Simulation summary

Q: What does PBE0-D3(BJ) on a saddle from the learned potential OrbMol-v2 give for vapor-phase SiCl2 insertion into a bond of VCl4 producing V(SiCl3)Cl3 (remark: not checked against measurements; DFT didn't confirm this saddle)?
A: The doublet transition-state energy without ZPE, relative to the free reactants is -23.9 kJ/mol.

Q: What does r2SCAN-D4 on a saddle from the learned potential OrbMol-v2 give for the gas-phase abstraction Rh(MeCp)(chd) + OH → Rh(cyclo[C(CH2)CHCHCHCH])(chd) + H2O (chd: 1,3-cyclohexadiene) (remark: not checked against measurements; DFT didn't confirm this saddle)?
A: The doublet transition-state energy without ZPE, relative to the free reactants is -24.1 kJ/mol.